{"compound": "orthorhombic Al₄P₂AsSb", "space_group": "Pmm2, No. 25", "method": "PBEsol", "longitudinal wave velocity of the polycrystalline aggregate [km/s]": 6.146, "transverse wave speed cT in a polycrystalline solid [km/s]": 3.434, "Debye temperature from elastic constants [K]": 400.3}
{"compound": "beta-SiC", "system": "(110) face, H-capped slab of thickness 4.6 Å", "observed": "bulk SiC (cubic, F-43m): smallest direct gap = 6.0 eV (300 K)", "method": "PBEsol", "calculated direct band gap [eV]": 2.763}